Computed values

(111) facet of CdF₂, reaction Cd* + TMEDA(g) → Cd(TMEDA)* (TMEDA = tetramethylethylenediamine) at a top Cd atom (originally bonded to 7 F), simulation cell with a 1.50 nm² cross-section parallel to the surface
functional: rev-vdW-DF2//r²SCAN+rVV10
remark: not checked against measurements
reaction energy of the ligand's uptake: -1.27 eV